Calculated properties

ordered Ga$_{0.5}$Al$_{0.5}$As (#156) by DFT-PBE -> elastic Debye temperature θ$_D$ 346.4 K